## Ti-Sn compound Ti<sub>5</sub>Sn<sub>2</sub> in C2/m, #12, tin-119 Mössbauer spectra
r2SCAN results
isomer shift against CaSnO3 or SnO2 (Sn): 1.59 mm/s
quadrupole splitting (Sn): -0.38 mm/s
field gradient Vzz (Sn): 4.34 ×10²¹ V/m²
field gradient's asymmetry (Sn): 0.51

## La<sub>3</sub>Cu<sub>4</sub>Sn<sub>2</sub>Ge<sub>2</sub> (lanthanum copper tin germanide) in Immm, #71, tin-119 Mössbauer spectra
r2SCAN results
isomer shift against CaSnO3 or SnO2 (Sn): 1.74 mm/s
quadrupole splitting (Sn): 1.00 mm/s
field gradient Vzz (Sn): -10.7 ×10²¹ V/m²
field gradient's asymmetry (Sn): 0.90

## CaIr4In2Sn4 in I-42m, 119Sn Mössbauer spectrum
r2SCAN results
isomer shift against CaSnO3 or SnO2 (Sn): 1.78 mm/s
quadrupole splitting (Sn): 2.37 mm/s
field gradient Vzz (Sn): -28.6 ×10²¹ V/m²
field gradient's asymmetry (Sn): 0.01

## Hf-Rh-Sn compound Hf<sub>2</sub>Rh<sub>3</sub>Sn in P-3m1, #164, tin-119 Mössbauer spectra
r2SCAN results
isomer shift against CaSnO3 or SnO2 (Sn): 1.34 mm/s
quadrupole splitting (Sn): 0.24 mm/s
field gradient Vzz (Sn): -2.84 ×10²¹ V/m²
field gradient's asymmetry (Sn): 0.00